Computed values

PBEsol on HSE06 geometries run on diamond cubic Si (Fd-3m), Ge on Si's site next to interstitial Co, charge +1, spin 1, about C2v symmetry, nucleus: Si with 4 Si at 2.35 to 2.39 Å and 1 Co at 2.42 Å, 2.42 Å from the atom with the most spin, mean of 2 alike finished: net spin on the atom (in its Voronoi cell) = 0.050 electrons